- ZnSc2SnO6 (space group R3, rhombohedral): G0W0+BSE refractive index at 589 nm with excitons 2.153
- MgBeZn4S6 (space group Cm, monoclinic), -1% [100] uniaxial strain: G0W0+BSE refractive index at 589 nm with excitons 2.412